When MgCd2Zn2S5 in #160 (at 6 GPa) is calculated with DFT (PBE), the conduction-band effective mass is 0.19 mₑ.
When CaMg2Sb2 in P-3m1 (+1.2% uniaxial strain along [1-100]) is calculated with GLLB-SC (remark: doubtful: the result may have an error that comes from the set-up or the analysis), the conduction-band effective mass is 0.32 mₑ.
When BeCd2ZnSe4 in #6 (+0.75% biaxial strain in the (100) plane) is calculated with mBJ, the conduction-band effective mass is 0.20 mₑ.
We ran GLLB-SC on a 2D sheet of BaIn2Te4 and found that its conduction-band effective mass is 0.32 mₑ.
When Pb2SnTiO6 in #25 (-0.8% biaxial strain in the (001) plane) is calculated with DFT (PBE), the conduction-band effective mass is 0.83 mₑ.
When WMoSe2Te2 in P-6m2 is calculated with rVV10 (remark: doubtful), the conduction-band effective mass is 0.46 mₑ.
We ran DFT (PBE) on Sc2GeSnO7 in Cm and found that its conduction-band effective mass is 0.52 mₑ.
When Ba2ZrSnO6 in P4/mmm is calculated with revPBE, the conduction-band effective mass is 0.28 mₑ.